Simulation summary

Formula; Space group; System; Method; Result
Hf₄SnC₂Te; P6̄m2, hexagonal; 119Sn Mössbauer spectroscopy; r²SCAN; "isomer shift against CaSnO3 or SnO2 (Sn) 2.03 mm/s; quadrupole splitting (Sn) 2.42 mm/s; field gradient Vzz (Sn) -29.2 ×10²¹ V/m²; field gradient's asymmetry (Sn) 0.00"
La5Sn3Se; P63/mcm; 119Sn Mössbauer spectrum; r²SCAN; "isomer shift against CaSnO3 or SnO2 (Sn) 1.90 mm/s; quadrupole splitting (Sn) -0.85 mm/s; field gradient Vzz (Sn) 10.3 ×10²¹ V/m²; field gradient's asymmetry (Sn) 0.05"
PtSnSe₄ (platinum tin selenide); C2/m, monoclinic; 119Sn Mössbauer spectroscopy; r2SCAN+rVV10; "isomer shift against CaSnO3 or SnO2 (Sn) 1.56 mm/s; quadrupole splitting (Sn) 0.36 mm/s; field gradient Vzz (Sn) -3.98 ×10²¹ V/m²; field gradient's asymmetry (Sn) 0.75"
Hf-Cu-Sn compound Hf₅CuSn₃; P6₃/mcm, hexagonal; 119Sn Mössbauer spectroscopy; r²SCAN; "isomer shift against CaSnO3 or SnO2 (Sn) 1.61 mm/s; quadrupole splitting (Sn) -0.70 mm/s; field gradient Vzz (Sn) 7.78 ×10²¹ V/m²; field gradient's asymmetry (Sn) 0.74"
Ca-Pd-Sn compound CaPd₉Sn₂; P4/mmm, tetragonal; 119Sn Mössbauer spectroscopy; r²SCAN; "isomer shift against CaSnO3 or SnO2 (Sn) 1.72 mm/s; quadrupole splitting (Sn) 0.16 mm/s; field gradient Vzz (Sn) -1.91 ×10²¹ V/m²; field gradient's asymmetry (Sn) 0.00"
SnTe (tin telluride); Pnma, orthorhombic; 119Sn Mössbauer spectroscopy; r2SCAN+rVV10; "isomer shift against CaSnO3 or SnO2 (Sn) 3.27 mm/s; quadrupole splitting (Sn) 0.74 mm/s; field gradient Vzz (Sn) -8.86 ×10²¹ V/m²; field gradient's asymmetry (Sn) 0.25"
Sr-Au-Sn compound SrAu₄Sn₁₂; Im3̄, cubic; 119Sn Mössbauer spectroscopy; r²SCAN; "isomer shift against CaSnO3 or SnO2 (Sn) 2.22 mm/s; quadrupole splitting (Sn) 0.57 mm/s; field gradient Vzz (Sn) -6.45 ×10²¹ V/m²; field gradient's asymmetry (Sn) 0.67"
Nb2RuPdSn2; I-42d; 119Sn Mössbauer spectrum; r²SCAN; "isomer shift against CaSnO3 or SnO2 (Sn) 1.49 mm/s; quadrupole splitting (Sn) 0.27 mm/s; field gradient Vzz (Sn) -2.92 ×10²¹ V/m²; field gradient's asymmetry (Sn) 0.80"
Sn-Bi compound SnBi; C2/m, monoclinic; 119Sn Mössbauer spectroscopy; r2SCAN+rVV10; "isomer shift against CaSnO3 or SnO2 (Sn) 2.63 mm/s; quadrupole splitting (Sn) -0.19 mm/s; field gradient Vzz (Sn) 2.22 ×10²¹ V/m²; field gradient's asymmetry (Sn) 0.56"
Mg-Ag-Sn compound Mg₁₄AgSn; P4/mmm, tetragonal; 119Sn Mössbauer spectroscopy; r²SCAN; isomer shift against CaSnO3 or SnO2 (Sn) 2.16 mm/s
Sc-Rh-Pt-Sn compound Sc₄Rh₂PtSn; R3̄m, rhombohedral; 119Sn Mössbauer spectroscopy; r²SCAN; "isomer shift against CaSnO3 or SnO2 (Sn) 1.86 mm/s; quadrupole splitting (Sn) 0.09 mm/s; field gradient Vzz (Sn) -1.14 ×10²¹ V/m²; field gradient's asymmetry (Sn) 0.00"
In₂SnBr₆ (indium tin bromide); R3, rhombohedral; 119Sn Mössbauer spectroscopy; r2SCAN+rVV10; "isomer shift against CaSnO3 or SnO2 (Sn) 3.93 mm/s; quadrupole splitting (Sn) 0.67 mm/s; field gradient Vzz (Sn) -8.10 ×10²¹ V/m²; field gradient's asymmetry (Sn) 0.00"
MnRhSnO₆ (manganese rhodium tin oxide); P4₂nm, tetragonal; 119Sn Mössbauer spectroscopy; r²SCAN; "isomer shift against CaSnO3 or SnO2 (Sn) 0.17 mm/s; quadrupole splitting (Sn) -0.51 mm/s; field gradient Vzz (Sn) 5.96 ×10²¹ V/m²; field gradient's asymmetry (Sn) 0.50"
Ca₂MgSnCl₈ (calcium magnesium tin chloride); P2/m, monoclinic; 119Sn Mössbauer spectroscopy; r2SCAN+rVV10; "isomer shift against CaSnO3 or SnO2 (Sn) 4.41 mm/s; quadrupole splitting (Sn) -0.32 mm/s; field gradient Vzz (Sn) 3.78 ×10²¹ V/m²; field gradient's asymmetry (Sn) 0.26"
La₆SnAs₄ (lanthanum tin arsenide); Cmcm, orthorhombic; 119Sn Mössbauer spectroscopy; r2SCAN+rVV10; "isomer shift against CaSnO3 or SnO2 (Sn) 1.93 mm/s; quadrupole splitting (Sn) 0.72 mm/s; field gradient Vzz (Sn) -8.38 ×10²¹ V/m²; field gradient's asymmetry (Sn) 0.48"
CsSnSbI₆; P312, trigonal; 119Sn Mössbauer spectroscopy; r2SCAN+rVV10; "isomer shift against CaSnO3 or SnO2 (Sn) 4.08 mm/s; quadrupole splitting (Sn) 0.04 mm/s; field gradient Vzz (Sn) -0.54 ×10²¹ V/m²; field gradient's asymmetry (Sn) 0.00"
Cu₂ZnSnS₄ (copper zinc tin sulfide); P4̄2c, tetragonal; 119Sn Mössbauer spectroscopy; r²SCAN; "isomer shift against CaSnO3 or SnO2 (Sn) 1.63 mm/s; quadrupole splitting (Sn) -0.13 mm/s; field gradient Vzz (Sn) 1.56 ×10²¹ V/m²; field gradient's asymmetry (Sn) 0.14"
LiMgPdSn-type TiFeCoSn; -; 119Sn Mössbauer spectroscopy; r²SCAN; "isomer shift against CaSnO3 or SnO2 (Sn) 1.20 mm/s; quadrupole splitting (Sn) 0.08 mm/s; field gradient Vzz (Sn) -1.02 ×10²¹ V/m²; field gradient's asymmetry (Sn) 0.00"
Ga-Sn-Bi compound GaSnBi₂; P4/mmm, tetragonal; 119Sn Mössbauer spectroscopy; r2SCAN+rVV10; "isomer shift against CaSnO3 or SnO2 (Sn) 3.07 mm/s; quadrupole splitting (Sn) -0.07 mm/s; field gradient Vzz (Sn) 0.84 ×10²¹ V/m²; field gradient's asymmetry (Sn) 0.00"
Ba-Zn-Sn compound BaZnSn; P6₃/mmc, hexagonal; 119Sn Mössbauer spectroscopy; r²SCAN; "isomer shift against CaSnO3 or SnO2 (Sn) 1.83 mm/s; quadrupole splitting (Sn) 0.62 mm/s; field gradient Vzz (Sn) -7.46 ×10²¹ V/m²; field gradient's asymmetry (Sn) 0.00"
Ag₂HgSnSe₂S₂; C2, monoclinic; 119Sn Mössbauer spectroscopy; r2SCAN+rVV10; "isomer shift against CaSnO3 or SnO2 (Sn) 1.58 mm/s; quadrupole splitting (Sn) 0.13 mm/s; field gradient Vzz (Sn) -1.56 ×10²¹ V/m²; field gradient's asymmetry (Sn) 0.36"
La-Fe-Sn compound La₁₂Fe₆Sn; Im3̄, cubic; 119Sn Mössbauer spectroscopy; r²SCAN; "isomer shift against CaSnO3 or SnO2 (Sn) 1.83 mm/s; quadrupole splitting (Sn) -0.16 mm/s; field gradient Vzz (Sn) 1.81 ×10²¹ V/m²; field gradient's asymmetry (Sn) 0.63"
La₄SnPSe₂; P2/m, monoclinic; 119Sn Mössbauer spectroscopy; r2SCAN+rVV10; "isomer shift against CaSnO3 or SnO2 (Sn) 2.02 mm/s; quadrupole splitting (Sn) 0.08 mm/s; field gradient Vzz (Sn) -1.00 ×10²¹ V/m²; field gradient's asymmetry (Sn) 0.29"
Mn-Ti-Sn compound Mn₂TiSn; Fm3̄m, cubic; 119Sn Mössbauer spectroscopy; r²SCAN; "isomer shift against CaSnO3 or SnO2 (Sn) 1.34 mm/s; quadrupole splitting (Sn) 0.00 mm/s"